compound  system  functional  minimum Pt–Ge interatomic distance in charge state 0 [Å]  off-center distance of the Pt dopant, charge state 0 [Å]
diamond-cubic Ge  substitutional Pt impurity (PtGe)  r2SCAN  2.37  0.17